Computed values

dried a-SiO₂ with strained, exposed Si atoms and 1.4 free OH groups per nm², C atom (in C5H9O2; bonded to 2 O and C) of reacted tBuCOOH (split into C5H9O2 (on Si) and H (on O)), coverage 0.69 per nm²
functional: r2SCAN ΔSCF on r2SCAN+rVV10 geometries
remark: its lab check passed, but had no case like this; one small patch, and a learned potential made the glass; the surface is metastable, as it has a lower form; other products may be lower; less sure, as electrons probably drifted into a level that the hole pulls down
E_B(C 1s) (adsorbate-free surface E_vac = 0, calibrated to one experimental line): 294.75 eV